Calculated properties

Formula & Space group & Theory & Magnetic moment [μB/atom] \\
\hline
cubic HfAu2Zn & Fm-3m, no. 225 & r²SCAN & 0.0 \\